First-principles data

ωB97M-V/SMD//B3LYP-D4 gives INT1 for F⁻-mediated Ta–O bond cleavage in TaO(OH)2–OTaO(OH)2 (Ta2O5 cluster model) in water (4 further explicit waters, etchant at 1 mol/L, a path on which the metal first binds the new group; at this point: with the bond whole and a new group other than water on the metal) a WBI of the Ta–O bond to the leaving group of 1.07, a net atomic charge of the tantalum centre from intrinsic atomic orbitals of 2.00 e, a leaving-oxygen IAO charge of -0.81 e and a Wiberg bond order of the new Ta–F bond of 0.56.
ωB97M-V/SMD//B3LYP-D4 predicts that the transition state for hydrolysis of the Ta-O bond of the TaO(OH)2-OTaO(OH)2 cluster model of Ta2O5 in water (1 further explicit water, in pure water, hydrolysis; at this point: Ta-O breaks) has a WBI of the Ta–O bond to the leaving group of 0.05, a net atomic charge of the tantalum centre from intrinsic atomic orbitals of 2.02 e and a leaving-oxygen IAO charge of -0.86 e.